Computed values

Task: estimate the r²SCAN result for a (0001)-oriented hexagonal BaNaAs surface (space group P6₃/mmc).
Answer: surface energy 0.56 J/m2

Q: What does r²SCAN give for a (111)-oriented CsCl-type RuV surface?
A: The surface energy is 2.79 J/m2.

Task: estimate the r²SCAN result for the (0001) surface of YPd4Ga3 (space group P63/mmc).
Answer: surface energy 1.16 J/m2

Task: estimate the r²SCAN result for a (100)-oriented cubic Cd₈O₇Te surface (space group Fm3̄m).
Answer: surface energy 0.13 J/m2

Task: estimate the GGA-PBEsol result for the (011) surface of CoSi2P3 (space group Imm2) (no spin).
Answer: surface energy 0.64 J/m2

Task: estimate the r²SCAN result for the (001) surface of Ba4Mn6BiSbAs6 (space group Immm).
Answer: surface energy 0.69 J/m2

Q: What does r²SCAN give for a (111)-oriented tetragonal SmPbNaO₄ surface (space group P4₁22) (remark: may be polar)?
A: The surface energy is 0.94 J/m2.

Q: What does r2SCAN+rVV10 give for the (10-10) surface of Co2FeNb3Te6 (space group P31m)?
A: The surface energy is 1.22 J/m2.

Q: What does r²SCAN give for a (110)-oriented β-NaFeO2-type GaLiS₂ surface (remark: may be polar)?
A: The surface energy is 0.62 J/m2.

Q: What does r2SCAN+rVV10 give for a (111)-oriented orthorhombic Rb₃SbTe₄ surface (space group Pnma)?
A: The surface energy is 0.24 J/m2.

Task: estimate the r2SCAN+rVV10 result for a (101)-oriented orthorhombic BiCdNa surface (space group Pnma).
Answer: surface energy 0.45 J/m2

Q: What does r²SCAN give for the (11-1) surface of Li5MgMn2N3S (space group Pc) (remark: may be polar)?
A: The surface energy is 0.92 J/m2.

Task: estimate the r²SCAN result for the (102) surface of SrMn2Co2Ge3 (space group P4mm).
Answer: surface energy 0.68 J/m2

Q: What does r²SCAN give for the (311) surface of Heusler Co2MnSb (space group Fm-3m)?
A: The surface energy is 1.86 J/m2.

Task: estimate the r²SCAN result for a (101)-oriented monoclinic TaTi₅C₅ surface (space group C2/m).
Answer: surface energy 1.92 J/m2

Task: estimate the r²SCAN result for a (213̄1)-oriented hexagonal Zr₃O surface (space group P6₃22).
Answer: surface energy 1.92 J/m2

Q: What does r²SCAN give for a (101̄)-oriented triclinic NbMnCa₂O₆ surface (space group P1)?
A: The surface energy is 1.19 J/m2.

Task: estimate the GGA-PBEsol result for a (011̄8)-oriented rhombohedral Ta₂ZrN₂ surface (space group R3̄m).
Answer: surface energy 2.27 J/m2

Task: estimate the r²SCAN result for a (211)-oriented cubic Fe₃Ge surface (space group Pm3̄m).
Answer: surface energy 1.99 J/m2

Q: What does r²SCAN give for a (110)-oriented cubic WNa₂S₄ surface (space group Fd3̄m)?
A: The surface energy is 0.29 J/m2.

Q: What does r2SCAN+rVV10 give for a (111̄)-oriented triclinic Cu₇Ge₈Sb₅S₂₄ surface (space group P1)?
A: The surface energy is 0.46 J/m2.

Task: estimate the r²SCAN result for a (011̄5)-oriented rhombohedral CoFe₂Mn₂ surface (space group R3m).
Answer: surface energy 2.12 J/m2

Task: estimate the r2SCAN+rVV10 result for the (01-11) surface of Nb3TeI6Br (space group P3m1).
Answer: surface energy 0.33 J/m2

Task: estimate the r²SCAN result for a (111)-oriented Cr3Si-type Nb₃Si surface.
Answer: surface energy 2.16 J/m2

Task: estimate the GGA-PBEsol result for a (101̄4)-oriented hexagonal BeLa₂GeSiB surface (space group P6₃mc).
Answer: surface energy 1.25 J/m2

Task: estimate the r2SCAN+rVV10 result for a (201)-oriented orthorhombic NO₂ surface (space group Pnma).
Answer: surface energy 0.14 J/m2

Task: estimate the r2SCAN+rVV10 result for a (001)-oriented triclinic BiSbCl₈ surface (space group P1̄).
Answer: surface energy 0.07 J/m2

Q: What does r²SCAN give for a (100)-oriented orthorhombic Mn₄La₂GeSiC₂ surface (space group Amm2)?
A: The surface energy is 1.62 J/m2.

Q: What does r²SCAN give for a (112̄0) slab of high quartz (SiO₂) (a different cut) (remark: may be polar)?
A: The surface energy is 2.97 J/m2.
In the lab, SiO2 (quartz, P3121) shows a surface energy of 0.76 J/m² (single crystal, (11-20) face, 298 K, double cantilever cleavage).

Q: What does r²SCAN give for a (101̄1)-oriented trigonal WTl₂O₆ surface (space group P321)?
A: The surface energy is 0.73 J/m2.

Task: estimate the r²SCAN result for a (213̄0)-oriented hexagonal CrLu₃Pr₃SbTe surface (space group P6̄2m).
Answer: surface energy 0.93 J/m2

Task: estimate the r²SCAN result for the (112) surface of NiTi6N7 (space group I4/mmm).
Answer: surface energy 1.63 J/m2